Computed values

Compound, Space group, Theory, Result
GaB2Al3As6, P31m, revTPSS, volume per atom 20 Å³/atom
Fe₄CoPd, Pm, PBE, magnetic moment 2.1 μB per atom